Calculated properties

| compound | space group | case | functional | remark | result |
|---|---|---|---|---|---|
| reduced-density amorphous SiO2 | - | reaction Si-O + H2 → Si-H + H-O of one molecule with one Si-O bond, average of 3 typical bonds | r2SCAN on r2SCAN+rVV10 geometries | barely checked against measurements; the glass is a bond-switching model; probably about 0.2 eV too low, to judge by coupled cluster on molecules; at some sites the attacked bond doesn't fully break | transition-state energy (relative to the free gas and the empty glass) 2.65 eV; activation barrier (from the molecule's lowest state beside the bond) 2.64 eV |
| amorphous In-Zn-O with In:Zn = 2:1 | - | nearest metal to an H on metal at an O vacancy holding two H (charge +2) | LAK ΔSCF on r2SCAN geometries | not checked against measurements; a learned potential made the glass; without the cell's charged background, about 0.2 eV higher per unit of positive charge; some sites include a lasting rearrangement of the glass | core-level In 3d binding-energy shift (relative to its element's mean in the defect-free film, mean over 6 sites where that is In) -0.04 eV; core-level In 3d binding-energy shift (relative to its element's mean in the defect-free film, lowest of 6 sites where that is In) -0.36 eV; core-level In 3d binding-energy shift (relative to its element's mean in the defect-free film, highest of 6 sites where that is In) 0.30 eV |
| reaction CH3CH(CH3)OH* → CH3CH(CH3)O* + H* on Mo(110) with 1.1 toluene per nm² preadsorbed | - | surface cell area 1.75 nm² | harmonic transition-state theory on optB88-vdW//rev-vdW-DF2 | the same calculation in rev-vdW-DF2 missed its lab check on clean surfaces' barriers; any barrier to entering the layer is left out; may be too fast, as any rise to the separated fragments isn't counted | log10 of the reaction probability per collision from the gas (300 °C, if the layer doesn't block it) 0.0 |
| near-interfacial H_i defect in an a-La2O3/a-SiO2 stack | - | d = 5.5 Å from interface 1 into a-La2O3, first shell: 1 La / 1 O (charge +2), 4 La (charge -1) | hybrid DFT (HSE06) | one site in one model; the glass itself may hold the carrier; includes a wider rearrangement of the stack; not converged with the cell's size; its depth differs with its charge; this method missed its lab check | transition level above valence band of amorphous La2O3 (+2/+1) 0.25 eV; transition level below conduction band of amorphous La2O3 (+2/+1) 4.47 eV; transition level above valence band of amorphous SiO2 (+2/+1) 2.40 eV; transition level below conduction band of amorphous SiO2 (+2/+1) 5.07 eV |
| exit-channel complex of the gas-phase WH3(O)Cl + SiH4 → WH4(O) + SiH3Cl ligand exchange | - | calculated as a singlet | ωB97M-V//ωB97X-D3(BJ) (ωB97X-V for some structures) | not checked against measurements | enthalpy at 298 K relative to the separated reactants 13.9 kJ/mol |
| bixbyite In2O3 | Ia-3, cubic | defect pair of a zinc dopant on an indium site and a germanium dopant on an indium site (ZnIn–GeIn), charge +1, spin 1/2, on the In site with 6 O at a mean 2.18 Å and the In site with 6 O at a mean 2.19 Å, about C1 symmetry, nucleus: O with 1 Zn at 2.04 Å and 3 In at 2.24 to 2.27 Å, 2.61 Å from the atom with the most spin | r2SCAN on HSE06 geometries | a lower, rearranged state exists | quadrupole coupling eQVzz/h of ¹⁷O -3.95 MHz; net spin on the atom (in its Voronoi cell) 0.225 electrons |
| SiH2I2* → SiH2I* + I* on Co/Si-terminated CoSi(100) with 2.6 acac per nm² | - | 1.56 nm² cell, acac: acetylacetonate | harmonic transition-state theory on r2SCAN+rVV10//rev-vdW-DF2 | the same calculation in rev-vdW-DF2 missed its lab check on clean surfaces' barriers; the layer rearranges into a higher form than its reference, and a lower one may exist; the slab's lower magnetic state isn't used | log10 of the backward rate constant in s⁻¹ (300 °C, per site at unit coverages) 10.2 |
| Si3≡Si• dangling bond near the HfSiO4/Si(001) interface | - | 0.6 Å into the Si from interface 1, the upper (001) face of Si against HfSiO4, total charge 0, reaction: Si-H + HF → Si-F + H2 | HSE06 + transition-state theory with a kT/h prefactor | one path at one site in one model; not checked against measurements | log10 of the zero-point-corrected forward rate per second (at 125 °C) -3.9; log10 of the zero-point-corrected forward rate per second (at 400 °C) 3.2; log10 of the zero-point-corrected reverse rate per second (at 125 °C) -8.5; log10 of the zero-point-corrected reverse rate per second (at 400 °C) 0.4 |
| α-Ga2O3 (R-3c) doped with W on 6.25% of the Ga sites (2.6×10²¹ cm⁻³) | - | periodically repeated neutral dopants, lattice constants fixed at the undoped r2SCAN values | DFT (r2SCAN) | not checked against measurements | mean linear lattice strain if the cell were freed 0.602 %; lattice strain along c if the cell were freed 0.433 %; lattice strain perpendicular to c if the cell were freed 0.686 %; linear lattice strain per dopant density 2.32 Å³; computed change in the band gap from the dopants' lattice strain alone -0.206 eV |
| rhombohedral LaAlO3 | R-3c, rhombohedral | vanadium dopant on an aluminum site, most favourable atomic arrangement for each defect charge | DD-r2SCAN | rough, as the host's stress is far from linear; not checked against measurements | relaxation volume (charge +2, Fermi level at the valence band top) 2.3 Å³; relaxation volume (charge +2, Fermi level at the conduction band bottom) -0.4 Å³; slope of the formation energy with tensile biaxial strain in the (001) plane (charge +2, Fermi level at the valence band top) -43 meV/%; slope of the formation energy with tensile strain under uniaxial stress along [100] (charge +2, Fermi level at the valence band top) -10 meV/% |
| ScAl7N8 | Cm, monoclinic | niobium dopant on an aluminum site (NbAl), alloy with ordered site occupancy, 2a crystallographic site with 4 adjacent nitrogen atoms, 1.91 Å away on average | DD-RSH-CAM | - | distance from the Nb atom to its nearest neighbour, N (charge -1) 2.07 Å; displacement of the Nb atom from the lattice site (charge -1) 0.45 Å; distance from the Nb atom to its nearest neighbour, N (charge -2) 2.10 Å; displacement of the Nb atom from the lattice site (charge -2) 0.56 Å |
| pristine Co(0001) | - | surface Co atom (bonded to 9 Co, and to 2 C and Ru of the adsorbate; 0.1 Å above the adsorbate-free surface's top heavy atom) beside intact adsorbed (benzene)(1,3-cyclohexadiene)ruthenium, adsorbed at an areal density of 1.19/nm² | r2SCAN on r2SCAN+rVV10 geometries | partly dissociated, with a bond stretched by over 18% | Bader charge of Co (ground state) 0.12 e; Bader charge of Co (with the core hole, counting its charge) 0.03 e; local spin moment of Co (ground state) 1.40 μB; local spin moment of Co (with the core hole) 0.26 μB |
| interphase-boundary diffusion of Co along coincidence-matched Cu(111)/O-terminated α-quartz SiO2(0001) | - | 4:1 coincidence cell, rotation angle 0°, SiO2 strained by 2.8% and 2.8% | DFT (PBEsol) | the same calculation in r2SCAN missed its lab check; an idealized interface | energy of the substitutional Co above the most stable state of Co there 0.00 eV; energy of the pair of substitutional Co and a vacancy on Cu sites above the most stable state of Co there 0.12 eV; energy of the Co interstitial or interstitialcy above the most stable state of Co there 0.74 eV |
| Ge on Si's site near the interface of pseudomorphic Si0.5Ge0.5 on Si(001) | - | 3.4 Å into the Si from interface 1, at a site bonded to 4 Si, Fermi level at the VBM of Si0.5Ge0.5, against Ge and Si | HISS | one site in one model; not checked against measurements | formation energy (charge 0) 0.01 eV |
| TiC | Fm-3m, cubic | antimony dopant on a titanium site (SbTi) | DFT (r2SCAN) | not checked against measurements | solution energy (against bulk Sb and bulk Ti) 7.05 eV |
| thermal ALD of Rh on Rh(111) from Rh(MeCp)(chd), then O2 | - | doses: 10 Pa for 2 s then 100 Pa for 10 s, with 5 s purges, chd: 1,3-cyclohexadiene | a mean-field microkinetic model on r2SCAN+rVV10//rev-vdW-DF2 (worse than guessing on published processes) | this model missed its lab check; depends on steps whose barriers are unknown; the model has no sink for the precursor's carbon, so any that stays limits growth; the slab's lower magnetic state isn't used; no growth of Rh, with solid C favoured; that may be false, as this functional puts deposition too far uphill | net Rh growth per cycle (100 °C) 0.00 atoms/nm² |
| clean anatase TiO2(101) | - | N atom (in C4H12HfN2; bonded to 2 C and Hf, and to Ti of the surface) of the adsorbed product of the step Hf(NMe2)3* → Hf(NMe2)2* + NMe2* (earlier: Hf(NMe2)4 dissociates at its bond to NMe2), adsorbed at an areal density of 0.86/nm² | PBEsol ΔSCF on r2SCAN+rVV10 geometries | not checked against measurements; the product may have lower forms | core-level N 1s binding-energy shift (relative to N bonded to 2 C and Hf in gaseous Hf(NMe2)4) 0.35 eV |
| CH4 on a clean Ge(111) slab with a (2×2) adatom–rest-atom structure | - | coverage 0.60 × 10¹⁴ cm⁻², molecular state | rev-vdW-DF2//r2SCAN+rVV10 | the same calculation in r2SCAN+rVV10 missed its lab check | adsorption energy (negative if bound) -0.16 eV |
| pristine Ru(0001) | - | adsorbed product of the step SiCl4 → SiCl3* + Cl*, adsorbed at an areal density of 0.99/nm² | r2SCAN on r2SCAN+rVV10 geometries | the product may have lower forms | work function with the adsorbate 5.03 eV |
| reaction Al(Me-amd)Cl* → Al(Me-amd)* + Cl* on Al/Cu-terminated η2-CuAl(001) (axes b < c < a) | - | Me-amd: N,N'-dimethylacetamidinate | harmonic transition-state theory on r2SCAN+rVV10//rev-vdW-DF2 | the same calculation in rev-vdW-DF2 missed its lab check on barriers | log10 of the forward rate constant in s⁻¹ (200 °C) 0.4; log10 of the forward rate constant in s⁻¹ (300 °C) 3.0; log10 of the forward rate constant in s⁻¹ (400 °C) 4.8; log10 of the backward rate constant in s⁻¹ (300 °C, per site at unit coverages) 10.8 |
| aqueous-phase deprotonation [Sc(C2H7O7P2)(H2O)6]²⁺ → [Sc(C2H6O7P2)(H2O)5]⁺ + H⁺ + H2O | - | ligand, in any protonation state: 1-hydroxyethane-1,1-diphosphonate | PBE0-D3(BJ)/SMD//B3LYP-D4 with no outer waters and a literature proton hydration energy | the same calculation in ωB97M-V/SMD missed its lab check; the method's mean absolute error on like measurements is 4.1 log units | pKa at 25 °C -5.3 |
| wurtzite GaN | P63mc | Mn on Ga's site, charge +1, spin 3/2, about Cs symmetry, nucleus: Mn with 4 N at 1.87 to 1.91 Å, part of the defect and with the most spin | r2SCAN on HSE06 geometries | - | net spin on the atom (in its Voronoi cell) 2.895 electrons |
| near-interface Ga vacancy, Si3N4 on the polar faces of Al0.25Ga0.75N | - | Al0.25Ga0.75N side of interface 1 (metal face (0001), against Si3N4), 5.8 Å deep, coordinated by 4 N | hybrid DFT (HSE06) | one site in one model; the defect moves or rebonds away from this site; this method missed its lab check | isotropic N-14 hyperfine coupling of the atom with the most spin (charge state +2) 59.9 MHz |
| bare (10-10) surface of AlN | - | etch step *NH2 + *NH → *N + NH3(g) (NH3 forming from NH2 and a neighbouring NH; once the site has reacted with 3 HBr), 0.93 nm² surface cell | r2SCAN+rVV10 | - | N-H distance at the transition state (a bond that the reaction forms) 1.28 Å; N-H distance at the transition state (a bond that the reaction breaks) 1.57 Å; N-Al distance at the transition state (a bond that the reaction breaks, shorter of two) 1.99 Å; N-Al distance at the transition state (a bond that the reaction breaks, longer of two) 2.29 Å; lower bound on the transition state's imaginary frequency 1274 cm-1 |
| NiAl | Pm-3m, cubic | Ru-O complex (substitutional Ru and off-center substitutional O on two Ni sites), CsCl-type structure, 108-site supercell, pair separation 4.91 Å, lattice-site separation 4.05 Å, no shared host neighbors, O coordinated by 4 Al and 1 Ni | DFT (r2SCAN) | - | change in the relaxation volume on pairing 0.0 Å³; largest displacement of a host atom 0.28 Å; Bader charge of Ru -3.01 e; shortest Ru-Al distance 2.50 Å; displacement of Ru off the lattice site 0.02 Å; Bader charge of O -1.71 e |
| scandium-doped Hf0.5Zr0.5O2 in the polar Pca2_1 phase, Sc on 12.5% of cation sites with compensating V_O on 3.12% of O sites | - | uniform cation-plane-crossing switching path through Pbcm (oxygen crosses), (001) film, ε_biax = 0%, one quasirandom Hf14Zr14Sc4O62 cell | DFT (PBEsol) | the same calculation in r2SCAN+rVV10 missed its lab check; real films switch at far lower fields | intrinsic coercive field from the path's steepest slope (forward) 18.9 MV/cm; intrinsic coercive field from the path's steepest slope (backward) 20.1 MV/cm |
| zinc-blende InP | F-43m, cubic | defect pair of a vacancy on the indium sublattice and an oxygen dopant on a phosphorus site (VIn–OP), charge -1, spin 1/2, about Cs symmetry, nucleus: P with 4 In at 2.56 to 2.58 Å, 4.06 Å from the atom with the most spin, mean of 2 alike | hybrid DFT (HSE06) | - | net spin on the atom (in its Voronoi cell) 0.041 electrons; net s spin on the atom (in its PAW sphere) 0.002 electrons; net p spin on the atom (in its PAW sphere) 0.023 electrons |
| reaction Ni(CH2CHCH2)(Cp)* → Ni(Cp)* + CH2CHCH2* on Al-terminated Ni2Al3(10-11) | - | - | harmonic transition-state theory on RPBE//rev-vdW-DF2 | - | log10 of the forward rate constant in s⁻¹ (200 °C) 6.0; log10 of the forward rate constant in s⁻¹ (300 °C) 7.2; log10 of the forward rate constant in s⁻¹ (400 °C) 8.0; log10 of the backward rate constant in s⁻¹ (300 °C, per site at unit coverages) -19.4; log10 of the reaction probability per collision from the gas (300 °C) -7.1 |
| amorphous phase of InGaZnO4 (3 K/ps quench) | - | O atom (neighbours Ga at 1.87 Å (which has 4 O), Ga at 1.88 Å (4 O), In at 2.21 Å (5 O)), defect-free, melt-quenched sample 6 | LAK ΔSCF on r2SCAN geometries | not checked against measurements; a learned potential made the glass | core-level O 1s binding-energy shift (relative to its element's mean in the defect-free film) 0.11 eV |
| otherwise adsorbate-free Si(001)-(2×1) | - | reaction AsH* → As* + H* (decomposition of an adsorbed fragment; the group's H moves to a surface Si atom that is two bonds from its site) bridging the two atoms of one dimer (Si and Si), 2.36 nm² surface cell | rev-vdW-DF2//r2SCAN+rVV10 | r2SCAN+rVV10 missed its lab check on barriers; a spin crossing wasn't calculated; its electronic state is in doubt; the path was followed in a higher electronic state | reverse barrier 0.64 eV |
| pristine Al(111) | - | ordered monolayer of the sulfonic acid C18H38O3S (R-SO3H → RSO3* + ½ H2, R = octadecyl), packing density 3.63 molecules/nm², 1 per supercell | optB88-vdW on rev-vdW-DF2 geometries | not checked against measurements; noisy by about 0.05 eV | work function of the uncoated surface 4.23 eV |
| Nb3Al | Pm-3n, cubic | unsupported (111) film with a thickness of 0.49 nm, made, 7-layer slab, Al-terminated on both sides | RPBE on rescaled r2SCAN geometries | this method missed its lab check on elements' work functions | work function 3.64 eV |